Computed values

## CaPtAl (No. 57), neutral platinum antisite on the aluminum site (PtAl), pure-element reservoirs, 24-atom supercell
r²SCAN results
defect formation energy: 0.34 eV

## Mg2ScZn (No. 99), substitutional aluminum on the zinc site (AlZn), on 1 of 8 sublattice sites
r²SCAN results
ΔE_sub: 0.12 eV